V_As + F near the Al2O3/In0.5Ga0.5As(001) interface with cation termination, 2.0 Å inside In0.5Ga0.5As from interface 1, the cation-terminated top In0.5Ga0.5As (001) surface capped by Al2O3 by HSE06 (remark: one site in one model; one charge is only metastable; this method missed its lab check) => (0/-1) charge transition level above the VBM of In0.5Ga0.5As 1.43 eV, (0/-2) charge transition level above the VBM of In0.5Ga0.5As 1.18 eV, (-1/-2) charge transition level above the VBM of In0.5Ga0.5As 0.93 eV